DFT results

a-Si₃N₄ surface at coverages of 4.3 nm⁻² for NH₂ and 4.3 nm⁻² for NH, etch step (*N)SiF3 + HF(g) + NH3(g) → *NH + NH3(g) + SiF4(g) (HF breaking the last Si-N back bond, with NH3 as the proton's relay; once the site has reacted with 2 HF; the site also has a dative bond to *NH2), silicon atom with starting bonds of 1.61, 1.61 and 1.63 Å to fluorine and 1.73 and 2.15 Å to nitrogen, losing the 1.73 Å bond, 1.16 nm² simulation cell by r2SCAN+rVV10 (remark: not checked against measurements; one patch of a glass that a learned potential made; one site of one small amorphous model; the surface is metastable, as it has a lower form) -> co-adsorption energy of both molecules before reaction (negative if bound) -1.39 eV
α-quartz SiO2(0001) with 9.7 F per nm², etch step (*O)SiF3 + HF(g) + H2O(g) → *OH + H2O(g) + SiF4(g) (HF breaking the last Si-O back bond, with H2O as the proton's relay; once the site has reacted with 1 HF), 1.44 nm² cell by HSE06-D3(BJ)//r2SCAN+rVV10 with a ωB97M-V cluster correction (remark: not checked against measurements) -> co-adsorption energy of both molecules before reaction (negative if bound) -0.67 eV, reaction energy (from the separated reactants to the separated products) -0.07 eV, reaction energy (from the separated reactants to the adsorbed products, before desorption) -1.09 eV, desorption energy of both gaseous products 1.02 eV
H-terminated Si(100)-(2×1), one H per dimer atom, etch step (*Si)2(*SiH)SiH + HF(g) + H2O(g) → (*Si)(*SiH)SiHF + *SiH + H2O(g) (HF breaking the Si-Si back bond, with H2O as the proton's relay), 1.18 nm² slab cell by rev-vdW-DF2//r2SCAN+rVV10 (remark: not checked against measurements) -> co-adsorption energy of both molecules before reaction (negative if bound) -0.67 eV, reaction energy (from the separated reactants to the separated products) -0.43 eV, reaction energy (from the separated reactants to the adsorbed products, before desorption) -0.73 eV, desorption energy of the gaseous product 0.30 eV
NH₂/OH/NH-terminated a-Si₂N₂O (1.7, 3.4 and 3.4 groups/nm², respectively), etch step (*NH)(*O)SiF2 + HF(g) + H2O(g) → (*O)SiF3···*NH2 + H2O(g) (HF adding across the Si-N back bond, with H2O as the proton's relay; once the site has reacted with 1 HF), Si center with initial d(Si–F) = 1.58, 1.60 Å, d(Si–O) = 1.62 Å and d(Si–N) = 1.68 Å, cell area 1.18 nm² by HSE06-D3(BJ)//r2SCAN+rVV10 (remark: not checked against measurements; one patch of a glass that a learned potential made; one site of one small amorphous model; the surface is metastable, as it has a lower form) -> co-adsorption energy of both molecules before reaction (negative if bound) -1.23 eV
AlN(101̄0) with adsorbed NH₂ (one per top Al) and H (one per top N), reaction N-AlMe(OiPr)* + NH3 + NH3 → N-Al(NH2)(OiPr)* + CH4 + NH3 (co-reactant's ligand exchange; following N-H* + AlMe2(OiPr) → N-AlMe(OiPr)* + CH4; the grafted Al is bonded to one N and one NH2 of the surface), in-plane supercell area 0.93 nm² by ωB97M-V//r2SCAN+rVV10 (remark: not checked against measurements) -> co-adsorption energy of both molecules before reaction (negative if bound) -0.87 eV, reaction energy (from the separated reactants to the separated products) -0.16 eV, reaction energy (from the separated reactants to the separated products, at the best site found) -1.06 eV, reaction energy (from the separated reactants to the adsorbed products, before desorption) -0.84 eV, desorption energy of both gaseous products 0.68 eV
Ge(111), with one H on each top Ge atom, etch step (*Ge)3GeH + HF(g) + NH3(g) → (*Ge)3GeF + H2(g) + NH3(g) (HF replacing H, with NH3 as the proton's relay), 1.25 nm² cell by rev-vdW-DF2//r2SCAN+rVV10 (remark: not checked against measurements) -> co-adsorption energy of both molecules before reaction (negative if bound) -0.85 eV, reaction energy (from the separated reactants to the separated products) -0.41 eV, reaction energy (from the separated reactants to the adsorbed products, before desorption) -0.68 eV, desorption energy of both gaseous products 0.27 eV
(100) surface of Si₀.₅Ge₀.₅ whose dimers each carry OH on silicon and H on germanium, on alternate sides of the row, etch step (*Ge)(*GeH)(*Si)Si(OH) + HF(g) + H2O(g) → (*GeH)(*Si)SiF(OH) + *GeH + H2O(g) (HF breaking the Si-Ge back bond, with H2O as the proton's relay), initial d(Si–O) = 1.66 Å, d(Si–Si) = 2.36 Å, d(Si–Ge) = 2.39 and 2.47 Å at the reacting Si, 2.39 Å bond cleaved, 1.22 nm² supercell by HSE06-D3(BJ)//r2SCAN+rVV10 (remark: not checked against measurements; one random arrangement of the alloy) -> co-adsorption energy of both molecules before reaction (negative if bound) -1.20 eV, reaction energy (from the separated reactants to the separated products) -0.55 eV, reaction energy (from the separated reactants to the adsorbed products, before desorption) -0.99 eV, desorption energy of the gaseous product 0.44 eV
fluorinated m-HfO₂(1̄11) with 18.3 F/nm², etch step *HfF5 + *O + HF(g) + H2O(g) → *HfF5-F + *O-H + H2O(g) (HF splitting its H-F bond over HfF5 and O, with H2O as the proton's relay), 1.31 nm² slab cell by rev-vdW-DF2//r2SCAN+rVV10 (remark: not checked against measurements; the surface is metastable, as it has a lower form) -> co-adsorption energy of both molecules before reaction (negative if bound) -1.59 eV